DFT results

* La on Hf's site in a stack of monoclinic HfO2(010) between TiN(001) electrodes with 3.7 more O per nm², 5.9 Å from the electrode's outer plane at interface 1, in the monoclinic HfO2, at a site bonded to 7 O, 9.4×10¹³ per cm²: LAK (remark: one site in one model; not checked against measurements) formation energy at the electrode's Fermi level (against double hcp La and hcp Hf) 1.99 eV
* interstitial N in a stack of amorphous ZrO2 between TiN(001) electrodes with 5.2 more O per nm², 0.9 Å from the electrode's outer plane at interface 1, 8.6×10¹³ per cm²: r2SCAN (remark: one site in one model; not checked against measurements) formation energy at the electrode's Fermi level (against N2 molecules) 1.92 eV
* interstitial H in a-HfO2/a-SiO2 with 1.7 per nm² of excess O, between TiN(001) electrodes, 8.5 Å from the electrode's outer plane at interface 1 (with the amorphous HfO2) and 3.7 Å from the boundary between the oxides, in the amorphous HfO2, 8.6×10¹³ per cm²: LAK (remark: one site in one model; includes a wider rearrangement of the stack; a lone defect's would differ; only one void was searched; not checked against measurements) formation energy at the electrode's Fermi level (against H2 molecules) -0.48 eV